Relaxed structures from a DFT study of the Zn vacancy at the threading screw (c-type) dislocation in ZnO (P63mc)

They can include metastable forms and reference structures, such as a clean host or a free molecule. Learned potentials proposed many of the starting structures, and made any amorphous part.

The defect in the dipole's cell (O336Zn335, charge -1, net moment 1 μB), relaxed in r2SCAN:
671
Lattice="17.7143 -19.567 2.6031 20.9673 19.567 -2.603 0 0 10.4225" pbc="T T T"
O 27.655 12.108 -1.498
O 18.052 12.113 -1.42
O 16.472 14.913 -1.435
O 21.246 12.116 -1.284
O 24.457 12.114 -1.308
O 19.637 14.955 -1.199
Zn 14.754 10.29 -1.084
O 22.85 14.945 -1.129
Zn 16.396 7.503 -0.862
Zn 27.706 10.222 -0.922
Zn 16.381 13.026 -0.896
O 21.2 17.769 -0.895
Zn 26.115 7.4 -0.78
Zn 18.008 10.248 -0.809
Zn 19.623 7.436 -0.673
Zn 21.24 10.237 -0.688
Zn 24.48 10.227 -0.725
Zn 26.094 13.035 -0.716
Zn 19.616 13.056 -0.676
Zn 18.002 4.661 -0.577
Zn 22.874 7.425 -0.643
Zn 22.854 13.039 -0.615
Zn 17.986 15.868 -0.606
Zn 21.258 4.644 -0.473
Zn 24.53 4.615 -0.523
Zn 21.227 15.845 -0.446
O 32.02 1.814 -0.2
Zn 19.649 1.882 -0.225
Zn 22.917 1.862 -0.207
O 5.109 4.654 -0.127
Zn 1.827 0.908 0.049
Zn 33.794 0.888 0.049
Zn 37.211 0.9 0.049
Zn 5.09 0.9 0.072
O 33.938 4.585 0.135
O 8.294 4.786 0.08
O 29.374 -1.843 0.247
Zn 14.609 -0.881 0.19
Zn 24.479 -0.881 0.168
Zn 8.299 0.859 0.181
O 9.759 2.136 0.169
Zn 27.715 -0.806 0.297
O 9.988 7.479 0.419
Zn 16.344 -3.662 0.52
Zn 6.715 3.676 0.488
Zn 26.042 -3.631 0.621
O 30.749 4.633 0.63
O 11.643 4.661 0.604
O 11.596 10.293 0.567
O 30.948 -4.575 0.654
Zn 11.534 1.554 0.753
Zn 32.377 3.496 0.813
O 13.213 7.486 0.786
Zn 13.133 -3.591 0.856
Zn 9.822 3.936 0.919
Zn 8.278 6.595 0.851
O 29.236 7.439 0.9
O 14.81 10.296 0.901
Zn 27.636 -6.489 0.961
Zn 29.225 -3.68 1.019
O 8.282 -4.619 1.083
O 32.616 -1.833 1.065
O 13.444 2.005 1.088
O 14.836 4.708 1.141
O 16.429 7.479 1.119
O 27.635 10.236 1.057
O 16.426 13.088 1.078
Zn 11.564 -6.506 1.232
O 9.954 -1.712 1.194
Zn 30.824 -1.13 1.244
O 27.642 4.599 1.175
Zn 11.537 6.546 1.216
O 26.04 7.422 1.197
O 18.033 10.268 1.169
Zn 30.864 -6.434 1.292
Zn 30.905 6.452 1.306
O 19.628 7.426 1.307
O 22.847 7.421 1.339
O 21.237 10.255 1.291
O 24.441 10.257 1.255
O 19.636 13.095 1.303
O 26.046 13.085 1.266
Zn 9.951 -9.341 1.365
O 5.103 -4.622 1.389
O 29.343 1.726 1.43
O 18.004 4.612 1.405
Zn 13.14 9.366 1.378
O 22.84 13.078 1.363
O 18.033 15.936 1.37
Zn 9.973 -3.692 1.502
O 21.237 4.601 1.509
O 24.474 4.582 1.461
Zn 29.305 9.294 1.525
Zn 14.734 12.175 1.521
O 21.237 15.894 1.531
Zn 8.351 -6.521 1.604
Zn 32.489 -3.743 1.58
O 6.704 -1.809 1.567
O 35.674 -1.766 1.575
Zn 29.32 3.646 1.631
O 3.482 -1.806 1.711
O 26.134 1.746 1.671
O 16.363 1.776 1.67
Zn 13.148 3.841 1.655
Zn 27.703 6.481 1.705
Zn 14.754 6.604 1.652
Zn 16.363 9.368 1.692
Zn 27.669 12.07 1.74
O 19.612 1.802 1.759
O 22.877 1.786 1.778
Zn 26.072 9.288 1.797
Zn 17.987 12.136 1.808
Zn 16.359 14.948 1.754
Zn 17.976 6.526 1.9
Zn 19.606 9.315 1.88
Zn 22.846 9.305 1.921
Zn 21.219 12.117 1.946
Zn 24.459 12.109 1.922
Zn 6.757 -3.742 1.992
O 1.833 0.988 2.033
O 37.211 1.004 2.033
Zn 16.341 3.733 1.998
Zn 21.231 6.511 2.009
Zn 24.477 6.488 1.956
Zn 19.586 14.931 2.033
Zn 3.505 -3.733 2.148
O 17.932 -0.989 2.093
O 21.212 -0.984 2.094
O 5.113 0.991 2.062
O 33.814 1.089 2.059
Zn 26.134 3.68 2.069
Zn 22.836 14.906 2.101
O 14.57 -1.041 2.225
O 24.491 -0.998 2.151
Zn 34.007 -0.896 2.179
O 8.342 1.019 2.183
Zn 19.599 3.733 2.183
Zn 22.864 3.714 2.202
O 27.777 -1.08 2.31
Zn 8.251 -0.919 2.268
Zn 11.054 -0.638 2.257
Zn 27.817 0.893 2.315
Zn 14.64 0.967 2.289
Zn 21.2 17.697 2.336
O 19.556 -14.925 2.403
O 19.568 -3.755 2.375
O 22.823 -3.754 2.409
Zn 5.105 -0.952 2.417
Zn 1.854 -0.945 2.442
Zn 37.271 -0.94 2.404
O 16.268 -14.942 2.468
O 16.319 -3.754 2.5
Zn 17.977 0.952 2.461
Zn 21.243 0.95 2.5
Zn 24.528 0.95 2.504
O 6.742 3.764 2.48
O 17.933 -12.152 2.6
O 21.19 -12.127 2.586
O 19.568 -9.338 2.63
O 17.951 -6.541 2.606
O 21.191 -6.533 2.563
O 26.068 -3.742 2.598
O 24.416 -12.07 2.718
O 16.327 -9.364 2.736
O 22.806 -9.309 2.675
O 24.445 -6.529 2.678
O 11.534 1.126 2.693
O 14.673 -12.159 2.775
O 14.718 -6.58 2.806
O 13.08 -3.797 2.845
Zn 19.577 -1.829 2.808
Zn 22.844 -1.825 2.839
Zn 3.463 1.826 2.77
Zn 35.543 1.799 2.784
O 32.344 3.693 2.799
O 8.346 6.579 2.83
O 26.07 -9.31 2.87
O 27.689 -6.512 2.939
Zn 16.3 -1.806 2.855
Zn 6.698 1.832 2.897
O 9.945 3.862 2.872
Zn 17.927 -15.894 2.957
Zn 21.183 -15.887 2.964
O 13.092 -9.335 2.994
O 29.315 -3.697 3.009
Zn 26.103 -1.797 2.998
Zn 14.668 -15.935 3.085
O 11.454 -12.136 3.088
Zn 17.967 -4.633 3.121
Zn 21.192 -4.627 3.075
O 31.019 -1.042 3.135
Zn 5.079 4.631 3.091
Zn 16.333 -13.12 3.24
Zn 19.572 -13.097 3.155
Zn 22.8 -13.079 3.216
Zn 19.583 -7.456 3.225
O 11.49 -6.514 3.213
Zn 24.422 -4.62 3.185
Zn 32.277 1.749 3.201
Zn 9.808 1.931 3.209
O 11.599 6.51 3.2
Zn 17.973 -10.299 3.28
Zn 21.19 -10.27 3.257
O 9.882 -9.321 3.343
Zn 16.38 -7.487 3.337
Zn 22.801 -7.428 3.267
O 30.927 -6.444 3.289
Zn 14.774 -4.683 3.312
Zn 34.029 4.571 3.306
O 30.841 6.476 3.291
Zn 24.401 -10.218 3.385
Zn 13.198 -1.934 3.407
Zn 8.245 4.693 3.383
O 13.203 9.313 3.36
Zn 13.103 -13.154 3.477
Zn 14.746 -10.307 3.456
Zn 26.028 -7.423 3.454
Zn 27.632 -4.606 3.453
O 9.771 -3.836 3.472
Zn 29.259 -1.772 3.506
O 29.248 9.291 3.507
O 14.816 12.128 3.5
Zn 27.647 -10.212 3.643
Zn 13.161 -7.472 3.63
O 8.254 -6.551 3.585
O 32.563 -3.64 3.559
O 13.139 3.598 3.626
O 29.152 3.753 3.612
O 14.785 6.472 3.628
Zn 9.923 7.469 3.636
O 27.621 6.5 3.691
O 16.406 9.297 3.671
O 27.636 12.096 3.719
O 16.471 14.909 3.718
Zn 11.545 -10.296 3.767
Zn 29.262 -7.387 3.757
Zn 11.546 -4.63 3.809
O 26.033 9.296 3.778
Zn 11.543 10.295 3.801
O 18.045 12.099 3.782
Zn 30.854 -4.568 3.922
Zn 30.912 4.586 3.866
Zn 11.472 4.656 3.855
O 18.001 6.47 3.881
O 24.436 6.458 3.939
O 19.632 9.281 3.858
O 22.84 9.289 3.901
O 21.241 12.116 3.927
O 24.449 12.128 3.902
Zn 9.951 -7.47 3.999
O 6.685 -3.648 3.982
O 11.35 -1.374 3.967
O 30.665 0.995 3.989
O 16.373 3.656 3.977
O 21.227 6.472 3.988
Zn 13.122 7.466 4.032
O 19.632 14.944 4.013
O 3.476 -3.675 4.128
O 26.042 3.625 4.061
Zn 29.311 7.416 4.115
Zn 14.75 10.273 4.139
O 22.85 14.949 4.082
O 8.184 -0.79 4.249
O 34.142 -0.749 4.16
O 19.597 3.679 4.163
O 22.824 3.665 4.183
Zn 9.56 -2.142 4.344
Zn 32.423 -1.786 4.291
O 27.516 0.727 4.327
O 14.617 0.85 4.29
Zn 12.778 1.74 4.343
Zn 28.995 1.976 4.326
Zn 14.69 4.626 4.332
Zn 16.352 7.448 4.347
Zn 27.693 10.212 4.298
Zn 16.382 13.043 4.297
O 21.22 17.764 4.319
Zn 8.275 -4.767 4.362
O 1.861 -0.886 4.421
O 5.063 -0.874 4.397
O 37.325 -0.874 4.381
O 17.943 0.897 4.439
Zn 26.068 7.443 4.438
Zn 17.989 10.235 4.395
O 21.198 0.896 4.481
O 24.421 0.873 4.484
Zn 27.657 4.697 4.461
Zn 19.596 7.432 4.534
Zn 21.224 10.237 4.521
Zn 24.459 10.246 4.488
Zn 19.604 13.045 4.533
Zn 26.087 13.047 4.496
Zn 5.106 -4.659 4.614
Zn 17.946 4.646 4.636
Zn 22.846 7.433 4.569
Zn 22.844 13.045 4.597
Zn 17.965 15.839 4.61
Zn 21.216 4.648 4.737
Zn 24.469 4.628 4.681
O 16.35 -1.872 4.845
O 19.593 -1.873 4.791
O 22.85 -1.879 4.822
Zn 35.643 -1.839 4.805
O 3.517 1.877 4.753
Zn 16.25 1.865 4.798
O 35.703 1.91 4.764
Zn 21.219 15.84 4.762
O 17.926 -15.812 4.937
O 21.195 -15.814 4.945
Zn 3.467 -1.878 4.948
Zn 6.674 -1.87 4.886
O 6.813 1.87 4.883
O 26.138 -1.883 4.987
Zn 26.065 1.849 4.97
Zn 19.568 1.879 4.977
Zn 22.826 1.871 5.012
O 14.654 -15.814 5.06
O 19.58 -13.044 5.134
O 17.956 -4.656 5.101
O 21.205 -4.653 5.056
O 10.137 1.899 5.141
O 5.144 4.645 5.076
O 16.323 -13.051 5.218
O 22.826 -13.028 5.199
O 21.206 -10.243 5.237
O 19.585 -7.453 5.205
O 22.83 -7.437 5.247
O 24.462 -4.655 5.167
O 32.61 2.131 5.19
O 17.971 -10.271 5.258
O 16.37 -7.503 5.316
O 14.786 -4.776 5.293
Zn 17.98 -0.882 5.313
Zn 21.221 -0.896 5.32
Zn 1.874 0.905 5.26
Zn 5.141 0.899 5.29
Zn 34.105 0.903 5.31
Zn 37.307 0.903 5.252
O 34.093 4.744 5.287
Zn 17.896 -17.744 5.354
O 14.714 -10.267 5.436
O 24.447 -10.219 5.364
O 26.082 -7.441 5.434
O 27.718 -4.65 5.432
O 13.326 -2.121 5.385
Zn 24.473 -0.896 5.37
Zn 14.78 -0.837 5.403
Zn 8.487 0.898 5.386
O 8.404 4.665 5.355
O 13.075 -13.064 5.453
O 29.473 -1.828 5.504
Zn 19.557 -14.954 5.631
O 27.706 -10.229 5.624
O 13.097 -7.469 5.614
Zn 19.588 -3.677 5.606
Zn 22.82 -3.68 5.639
Zn 27.733 -0.852 5.567
O 10.004 7.466 5.617
Zn 16.306 -14.971 5.7
O 11.489 -10.275 5.749
O 29.337 -7.422 5.741
Zn 16.36 -3.663 5.71
Zn 6.738 3.672 5.718
Zn 17.963 -12.159 5.83
Zn 21.184 -12.128 5.816
Zn 17.98 -6.492 5.83
Zn 21.197 -6.484 5.795
O 11.446 -4.648 5.808
Zn 26.051 -3.675 5.821
O 11.634 4.659 5.83
O 11.598 10.286 5.782
Zn 19.583 -9.314 5.859
Zn 22.798 -9.292 5.91
Zn 24.428 -6.482 5.91
O 30.975 -4.605 5.902
Zn 30.958 1.341 5.889
O 30.803 4.664 5.858
Zn 14.736 -12.166 5.989
Zn 24.389 -12.092 5.961
Zn 16.378 -9.361 5.966
O 9.879 -7.47 5.983
Zn 11.554 -1.535 5.964
Zn 8.333 6.51 6.047
O 13.202 7.468 6.01
Zn 26.034 -9.295 6.097
Zn 14.805 -6.586 6.055
Zn 13.263 -3.921 6.132
Zn 9.957 3.602 6.065
Zn 32.583 3.833 6.117
O 29.232 7.468 6.098
O 14.807 10.287 6.118
Zn 13.157 -9.346 6.222
Zn 27.653 -6.476 6.165
Zn 29.25 -3.671 6.233
O 32.67 -1.836 6.234
Zn 11.551 -12.161 6.323
O 8.26 -4.695 6.338
O 9.649 -1.99 6.289
O 29.073 1.955 6.302
O 14.812 4.627 6.306
O 16.412 7.452 6.326
O 27.649 10.28 6.277
O 16.483 12.988 6.272
Zn 11.553 -6.531 6.415
O 13.134 1.726 6.416
O 27.637 4.669 6.435
O 26.039 7.453 6.418
O 18.045 10.22 6.372
Zn 11.526 6.518 6.453
Zn 30.908 6.511 6.504
O 19.632 7.414 6.516
O 21.244 10.251 6.502
O 24.445 10.272 6.468
O 19.655 13.079 6.515
O 26.062 13.104 6.476
Zn 9.953 -9.349 6.573
Zn 30.869 -6.453 6.559
O 5.101 -4.609 6.596
O 18.001 4.619 6.621
O 22.849 7.425 6.55
Zn 13.14 9.353 6.589
O 22.855 13.086 6.576
O 18.084 15.917 6.593
Zn 13.118 3.706 6.723
O 21.241 4.603 6.72
O 24.471 4.593 6.664
Zn 29.311 9.321 6.738
Zn 14.739 12.184 6.714
O 21.266 15.902 6.741
Zn 32.507 -3.709 6.837
O 35.707 -1.799 6.791
Zn 30.904 -1.136 6.789
O 16.388 1.821 6.798
Zn 14.74 6.53 6.826
Zn 8.339 -6.589 6.853
Zn 9.944 -3.826 6.859
O 3.495 -1.8 6.932
O 6.734 -1.764 6.861
O 26.147 1.756 6.948
Zn 29.338 3.765 6.887
Zn 16.357 9.344 6.891
O 19.613 1.812 6.962
O 22.872 1.796 6.997
Zn 27.705 6.549 6.956
Zn 26.084 9.325 7.016
Zn 18.034 12.072 7.024
Zn 16.505 14.802 7.018
Zn 17.974 6.533 7.11
Zn 19.623 9.297 7.094
Zn 22.857 9.308 7.133
Zn 24.479 12.125 7.134
Zn 6.756 -3.719 7.192
O 1.879 0.988 7.245
O 37.3 0.996 7.242
Zn 16.338 3.755 7.219
Zn 21.237 6.509 7.222
Zn 24.481 6.498 7.169
Zn 21.243 12.111 7.158
Zn 19.638 14.916 7.243
O 17.97 -17.683 7.336
O 17.956 -0.975 7.303
O 21.213 -0.974 7.304
O 5.157 1.002 7.276
O 34.087 1.017 7.293
Zn 26.131 3.701 7.281
Zn 22.864 14.916 7.312
Zn 3.504 -3.728 7.365
O 14.733 -1.002 7.406
O 24.467 -0.988 7.354
Zn 34.028 -0.937 7.396
O 8.524 1.059 7.423
Zn 19.602 3.74 7.39
Zn 22.869 3.723 7.422
Zn 8.45 -0.949 7.486
Zn 12.038 0.649 7.477
Zn 14.839 0.935 7.495
Zn 21.205 17.707 7.542
O 19.59 -14.92 7.612
O 22.807 -3.751 7.619
O 19.573 -3.747 7.588
O 27.752 -0.999 7.562
Zn 5.119 -0.939 7.645
Zn 37.286 -0.947 7.608
O 31.045 0.628 7.618
Zn 27.938 1.016 7.627
O 16.33 -14.913 7.681
O 16.332 -3.75 7.702
Zn 1.864 -0.944 7.66
Zn 17.984 0.967 7.659
Zn 21.239 0.958 7.713
Zn 24.525 0.955 7.717
O 6.763 3.765 7.699
O 17.961 -12.138 7.811
O 21.212 -12.133 7.797
O 19.581 -9.337 7.84
O 17.96 -6.539 7.813
O 21.195 -6.537 7.775
O 26.026 -3.75 7.8
O 24.455 -12.125 7.939
O 16.348 -9.343 7.946
O 22.821 -9.33 7.89
O 24.435 -6.539 7.891
O 11.546 -1.113 7.91
O 14.726 -12.099 7.971
O 14.738 -6.566 8.033
Zn 19.59 -1.822 8.026
Zn 3.505 1.835 7.979
Zn 6.788 1.817 8.048
O 8.363 6.587 8.024
O 26.064 -9.347 8.076
O 27.65 -6.585 8.141
O 13.137 -3.845 8.085
Zn 16.372 -1.819 8.127
Zn 22.835 -1.825 8.053
Zn 35.684 1.807 8.057
O 32.451 3.716 8.066
O 10.01 3.81 8.056
Zn 17.964 -15.891 8.169
Zn 21.209 -15.887 8.173
O 13.1 -9.316 8.203
O 29.149 -3.875 8.182
Zn 26.07 -1.806 8.168
Zn 14.727 -15.903 8.284
O 11.477 -12.103 8.307
Zn 17.979 -4.635 8.323
Zn 21.187 -4.633 8.288
Zn 32.465 1.727 8.272
Zn 5.104 4.627 8.315
Zn 16.357 -13.096 8.447
Zn 19.588 -13.095 8.367
Zn 22.814 -13.094 8.433
Zn 19.588 -7.458 8.437
O 11.488 -6.492 8.399
Zn 24.389 -4.631 8.399
Zn 13.272 -1.916 8.432
O 11.599 6.525 8.436
Zn 17.985 -10.291 8.495
Zn 21.196 -10.277 8.469
Zn 22.796 -7.448 8.479
O 30.921 -6.431 8.533
O 30.996 -2.021 8.476
Zn 8.31 4.687 8.521
O 30.846 6.459 8.486
Zn 24.409 -10.266 8.595
O 9.884 -9.29 8.555
Zn 16.399 -7.479 8.564
Zn 14.832 -4.683 8.598
Zn 9.895 1.947 8.616
Zn 34.123 4.591 8.582
O 13.204 9.334 8.571
Zn 13.168 -13.043 8.707
Zn 14.765 -10.263 8.673
Zn 25.995 -7.472 8.668
Zn 27.512 -4.706 8.695
Zn 29.122 -1.931 8.662
O 13.325 3.848 8.695
O 29.255 9.276 8.717
O 14.817 12.148 8.703
Zn 13.162 -7.452 8.832
O 8.304 -6.457 8.828
O 32.75 -3.884 8.787
O 9.948 -3.582 8.829
O 14.838 6.562 8.808
Zn 27.652 -10.23 8.852
O 29.318 3.493 8.87
O 27.676 6.42 8.932
Zn 9.923 7.473 8.855
O 16.423 9.338 8.874
Zn 11.55 -10.259 8.983
Zn 29.262 -7.382 8.966
Zn 30.858 -4.443 9.046
Zn 11.546 4.641 9.027
O 26.056 9.269 8.993
Zn 11.539 10.299 9.006
Zn 11.612 -4.641 9.062
Zn 30.963 4.577 9.073
O 24.461 6.447 9.149
O 18.022 6.484 9.094
O 19.643 9.286 9.074
O 22.851 9.283 9.113
Zn 9.968 -7.444 9.231
O 6.721 -3.639 9.172
O 11.745 1.389 9.185
O 16.416 3.659 9.211
O 21.247 6.47 9.201
Zn 13.141 7.482 9.223
O 3.506 -3.668 9.344
O 26.098 3.624 9.26
Zn 29.333 7.404 9.347
O 34.099 -0.815 9.397
O 19.638 3.678 9.371
O 22.87 3.664 9.401
Zn 6.743 -7.436 9.55
Zn 8.399 -4.611 9.532
Zn 32.559 -2.021 9.513
Zn 10.296 -1.722 9.545
O 8.465 -0.829 9.489
O 14.919 0.804 9.476
O 1.88 -0.886 9.639
O 5.141 -0.881 9.623
O 37.319 -0.869 9.59
O 18.046 0.887 9.641
O 27.917 0.873 9.608
Zn 13.538 2.154 9.567
Zn 27.807 4.552 9.621
Zn 14.822 4.778 9.586
O 21.271 0.895 9.695
O 24.543 0.885 9.698
Zn 5.151 -4.636 9.828
Zn 29.739 1.793 9.949
O 19.58 -1.869 10.009
O 22.859 -1.869 10.038
Zn 6.833 -1.847 9.991
Zn 35.654 -1.848 10.008
O 35.52 1.845 10.044
O 3.469 1.877 9.963
O 6.727 1.886 10.038
Zn 3.512 -1.864 10.149
O 16.282 -1.859 10.113
Zn 26.252 1.833 10.099
Zn 16.428 1.883 10.119
O 17.958 -15.81 10.153
O 21.217 -15.806 10.155
O 26.145 -1.852 10.163
O 14.703 -15.815 10.274
O 19.584 -13.032 10.347
O 17.934 -4.648 10.307
O 21.2 -4.646 10.269
O 16.332 -13.036 10.429
O 22.831 -13.03 10.414
O 21.203 -10.236 10.449
O 19.573 -7.442 10.418
O 24.467 -4.638 10.382
O 12.964 -1.885 10.363
O 17.959 -10.249 10.474
O 16.332 -7.457 10.542
O 22.826 -7.429 10.458
Zn 17.951 -0.886 10.531
Zn 21.218 -0.896 10.534
Zn 17.956 -17.74 10.578
O 24.443 -10.22 10.573
O 26.068 -7.445 10.649
O 14.683 -4.658 10.568
O 13.099 -13.06 10.687
O 14.712 -10.254 10.653
O 27.688 -4.652 10.682
Zn 19.583 -14.942 10.843
O 27.7 -10.226 10.837
O 13.081 -7.459 10.813
Zn 19.576 -3.677 10.818
Zn 16.347 -14.952 10.906
Zn 22.816 -3.672 10.854
Zn 17.97 -12.139 11.043
Zn 21.193 -12.123 11.028
O 11.488 -10.273 10.961
O 29.321 -7.418 10.954
Zn 17.969 -6.482 11.05
Zn 21.191 -6.479 11.008
O 11.457 -4.648 11.035
Zn 19.581 -9.305 11.073
Zn 22.799 -9.287 11.119
Zn 24.423 -6.469 11.121
Zn 14.756 -12.144 11.218
Zn 24.403 -12.099 11.161
Zn 16.366 -9.324 11.182
O 9.889 -7.459 11.208
Zn 26.027 -9.298 11.312
Zn 14.751 -6.505 11.253
Zn 13.151 -9.328 11.437
Zn 11.55 -12.16 11.532
O 17.898 -17.697 12.562
